Simulation summary

We ran r2SCAN meta-GGA on Nb3Mn2Al3 (Immm) and found that its elastic constant (C11) is 170 GPa, its elastic constant (C12) is 101 GPa, its elastic constant (C13) is 106 GPa, its elastic constant (C22) is 171 GPa, its elastic constant (C23) is 125 GPa and its elastic constant (C33) is 124 GPa. When V₃Ca₂O₈ (C2/m) is calculated with r²SCAN+U, the elastic constant (C46) is 2.9 GPa. We ran r2SCAN meta-GGA on IrRh₄V (Cmmm) and found that its elastic constant (C11) is 442 GPa, its elastic constant (C12) is 203 GPa, its elastic constant (C13) is 222 GPa, its elastic constant (C22) is 468 GPa, its elastic constant (C23) is 195 GPa and its elastic constant (C33) is 449 GPa. When Cs₂SnI₆O₁₈ (R3̄) is calculated with r2SCAN meta-GGA, the elastic constant (C11) is 59.0 GPa, the elastic constant (C12) is 18.7 GPa, the elastic constant (C13) is 6.5 GPa, the elastic constant (C33) is 49.4 GPa, the elastic constant (C44) is 17.6 GPa and the elastic constant (C14) is -3.3 GPa.